Simulation summary

Q: What does HSE06+D3 give for monoclinic Sb$_2$STe$_2$ in P2/m?
A: The threshold energy for strong absorption (10 per micrometer) is 1.175 eV, the 589 nm reflectivity is 56.75 %, the RI at 589 nm is 5.259, the optical constant k at λ = 589 nm is 3.076, the RI at 193 nm is 1.135 and the optical constant k at λ = 193 nm is 1.785.

As measured, unstrained ZnTe (F-43m) has a refractive index of 2.79 (at 1064 nm).
Q: What does PBEsol+U give for tetragonal zinc telluride (ZnTe) in P4$_2$/mnm ([110]–[001] shear strain: +4.5%)?
A: The threshold energy for strong absorption (10 per micrometer) is 2.679 eV, the 589 nm reflectivity is 29.48 %, the RI at 589 nm is 3.356, the optical constant k at λ = 589 nm is 0.246, the RI at 193 nm is 1.283 and the optical constant k at λ = 193 nm is 2.419.

Q: What does r2SCAN give for monoclinic FrK$_2$AgAu$_2$Sb$_2$ in C2/m?
A: The threshold energy for strong absorption (10 per micrometer) is 1.835 eV, the 589 nm reflectivity is 39.79 %, the RI at 589 nm is 4.039, the optical constant k at λ = 589 nm is 1.200, the RI at 193 nm is 1.248 and the optical constant k at λ = 193 nm is 1.267.

When O2 (solid) at ambient pressure is measured, the refractive index is 1.25 (4 K).
Q: What does r²SCAN+D4 give for O in P42/mnm (at 4 GPa)?
A: The threshold energy for strong absorption (10 per micrometer) is 6.457 eV, the 589 nm reflectivity is 3.767 %, the RI at 589 nm is 1.482, the optical constant k at λ = 589 nm is 0.000, the RI at 193 nm is 1.962 and the optical constant k at λ = 193 nm is 0.138.

Task: estimate the DD-PBE0 result for orthorhombic Zn$_2$PN$_3$ in Cmce.
Answer: threshold energy for strong absorption (10 per micrometer) 4.565 eV, 589 nm reflectivity 16.70 %, RI at 589 nm 2.382, optical constant k at λ = 589 nm 0.000, RI at 193 nm 2.813 and optical constant k at λ = 193 nm 0.924

Q: What does LC-ωPBE give for Na2ScBiSe2S2 in P2/m (+0.5% biaxial strain in the (001) plane)?
A: The threshold energy for strong absorption (10 per micrometer) is 7.690 eV, the 589 nm reflectivity is 12.60 %, the RI at 589 nm is 2.100, the optical constant k at λ = 589 nm is 0.000, the RI at 193 nm is 2.580 and the optical constant k at λ = 193 nm is 0.000.

Q: What does PBEsol give for tetragonal RbKCdO$_2$ in I4mm (biaxial ε$_∥$ = -1.5%, (001) plane)?
A: The threshold energy for strong absorption (10 per micrometer) is 2.918 eV, the 589 nm reflectivity is 13.90 %, the RI at 589 nm is 2.189, the optical constant k at λ = 589 nm is 0.013, the RI at 193 nm is 1.377 and the optical constant k at λ = 193 nm is 0.569.

Q: What does r²SCAN0 give for tetragonal ScFeO$_3$ in P4mm?
A: The threshold energy for strong absorption (10 per micrometer) is 5.863 eV, the 589 nm reflectivity is 11.24 %, the RI at 589 nm is 2.009, the optical constant k at λ = 589 nm is 0.000, the RI at 193 nm is 2.403 and the optical constant k at λ = 193 nm is 0.425.

Q: What does evGW0@r²SCAN give for orthorhombic Cd$_5$MgSTe$_5$ in Pmm2?
A: The threshold energy for strong absorption (10 per micrometer) is 3.154 eV, the 589 nm reflectivity is 22.34 %, the RI at 589 nm is 2.792, the optical constant k at λ = 589 nm is 0.045, the RI at 193 nm is 1.857 and the optical constant k at λ = 193 nm is 1.972.

Task: estimate the HSE06 result for trigonal HgZn$_5$S$_5$Se in P3m1 (-1.6% uniaxial strain parallel to [0001]).
Answer: threshold energy for strong absorption (10 per micrometer) 4.104 eV, 589 nm reflectivity 17.77 %, RI at 589 nm 2.458, optical constant k at λ = 589 nm 0.006, RI at 193 nm 2.801 and optical constant k at λ = 193 nm 1.291

Task: estimate the GAM result for monoclinic ordered Zn$_{0.5}$Cd$_{0.5}$S$_{0.5}$Se$_{0.25}$Te$_{0.25}$ in C2.
Answer: threshold energy for strong absorption (10 per micrometer) 2.490 eV, 589 nm reflectivity 23.84 %, RI at 589 nm 2.886, optical constant k at λ = 589 nm 0.239, RI at 193 nm 1.888 and optical constant k at λ = 193 nm 1.637

Task: estimate the MN15 result for monoclinic InAl$_4$BP$_6$ in Cm.
Answer: threshold energy for strong absorption (10 per micrometer) 4.922 eV, 589 nm reflectivity 20.27 %, RI at 589 nm 2.638, optical constant k at λ = 589 nm 0.000, RI at 193 nm 4.382 and optical constant k at λ = 193 nm 1.924

Task: estimate the r2SCAN result for monoclinic CoSnTe in P2$_1$/c (lattice fixed to that of RhSnTe).
Answer: threshold energy for strong absorption (10 per micrometer) 0.749 eV, 589 nm reflectivity 52.56 %, RI at 589 nm 4.255, optical constant k at λ = 589 nm 2.875, RI at 193 nm 0.984 and optical constant k at λ = 193 nm 2.042

Q: What does r2SCAN give for cubic Sr$_2$RuAlO$_6$ in Fm-3m (remark: not the ground state)?
A: The threshold energy for strong absorption (10 per micrometer) is 2.037 eV, the 589 nm reflectivity is 30.33 %, the RI at 589 nm is 3.325, the optical constant k at λ = 589 nm is 0.621, the RI at 193 nm is 2.044 and the optical constant k at λ = 193 nm is 0.675.